1. θ-Al2O3, Mg_Al-H_i pair, charge -1, spin 1/2, on the Al site with 6 O at a mean 1.93 Å, about C1 symmetry, nucleus: Al with 4 O at 1.77 to 1.79 Å and 1 H at 1.99 Å, 1.99 Å from the atom with the most spin: HSE06 (remark: this charge is never the stable one; the isotropic part lacks core polarization) smallest-magnitude principal component of A(²⁷Al) 11.0 MHz, intermediate-magnitude principal component of A(²⁷Al) 11.1 MHz, ²⁷Al principal hyperfine constant A_ii (largest in magnitude) 36.5 MHz